At the RPBE+D3 level, a freestanding sheet of BiSb3Te6 (+2% in-plane biaxial strain) shows a calculated energy gap of 0.62 eV.
At the DFT-PBE level, AlBN2 (Cm) shows a mean atomic volume of 8.8 Å³ per atom.
At the PET-OMat-S+D3(BJ) (machine-learned potential) level, trigonal TiSn3S7Se (P3m1) (-0.8% uniaxial strain parallel to [1-100]) shows a mean atomic volume of 22.0 Å³ per atom.
At the MACE-MPA-0 (machine-learned potential) level, tetragonal ordered RbCl0.8I0.2 (P4/mmm) (under 1 GPa) (remark: without LO-TO splitting) shows an ω_max(Γ) of 181 1/cm.